compound & system & method & remark & Fermi level position above the ZnO VBM where the stable charge state changes between +1 and 0 [eV] \\
\hline
an O vacancy near the interface of amorphous Al2O3 on ZnO(11-20) & 2.3 Å into the amorphous Al2O3 from interface 2, at a site bonded to 3 Al & r2SCAN & one site in one model; one charge is only metastable; not converged with the cell's size; the same calculation in HSE06 missed its lab check & 1.83 \\